Calculated properties

With DFT-PBEsol, we obtain for Ti2WAl (space group Fm-3m, cubic) a calculated energy band gap of 0.00 eV.